Computed values

tin antimonide SnSb, slab model of the (100) surface, about 15 Å thick, with lead in place of the outermost tin | PBE | density of states within about 0.2 eV of the Fermi energy: 0.447 states/eV per atom
LiTi2O4 (I41/amd), neutral Li vacancy, 28-atom cell, from the pure elements | PBEsol | defect formation energy: 2.35 eV
CoCu (P-6m2), (11-20) surface, 4.9 Å film | PW91 | work function: 4.13 eV
rhombohedral tin lead telluride SnPb3Te4 (R3m), tin-site bismuth, 1-in-4 replacement | optB88-vdW | theoretical energy gap between occupied and unoccupied states: 0.000 eV
niobium carbide NbC, slab model of the (001) surface, about 9 Å thick, with hafnium in place of the outermost niobium | PBE | average nearest-neighbour interatomic distance: 2.224 Å | thickness between the outermost atoms: 6.876 Å | nearest-neighbor distance between a substituted site and the rest of the film: 2.215 Å
trigonal Cu-Al compound Cu2Al3(10-10) surface (P-3m1), slab thickness = 10.8 Å | SevenNet-0 (machine-learned potential) | specific surface energy: 1.12 J m⁻²
orthorhombic magnesium zinc fluoride MgZnF4 (Cmmm) | LDA+U | theoretical direct band gap: 5.166 eV
monoclinic tin zinc oxide Sn7ZnO8 (Cm), nanosheet, number of layers: 1 | SevenNet-0+D3(BJ) (machine-learned potential) (remark: doubtful: it relaxed to a cell whose proportions differ from the given one's by over 8%) | cleaving energy: 0.41 J m⁻²
InTe (P-6m2), sheet, 2 layers | optB86b-vdW | ionisation energy: 5.19 eV
trigonal cadmium mercury zinc telluride CdHg2Zn3Te6 (P3m1) | PBEsol | theoretical largest energy gap near the Fermi level: 0.308 eV | theoretical energy gap between occupied and unoccupied states: 0.308 eV
tetragonal cobalt nickel ruthenium silicide CoNi2RuSi8 (P4/mmm) | PET-OMat-S (machine-learned potential) | atomic volume: 13.7 Å³/atom
hexagonal zirconium tungsten carbide ZrWC2(11-20) surface (P-6m2), slab thickness = 9.3 Å | PBEsol | work function: 3.88 eV
β-Ga2Se3(010) surface, slab thickness = 5.8 Å | PBE (remark: doubtful: it includes the strain energy of another functional's geometry) | specific surface energy: 0.33 J m⁻²
monoclinic In6Se5S (Cm) | r²SCAN+D3(BJ) | hole eff. mass (directional harmonic avg.): 0.247 m₀
akimotoite (MgSiO3) (R-3), (0001) surface, 13.7 Å film | SevenNet-l3i5 (machine-learned potential) | specific surface energy: 0.98 J m⁻²
monoclinic As2Te3 (C2/m), neutral tellurium monovacancy (site 1 of 3), 30 atoms per supercell | HSE06@PBE | theoretical largest energy gap near the Fermi level: 0.430 eV; vs observed: undoped As2Te3 (monoclinic, C2/m): band gap 1.0 eV (0 K)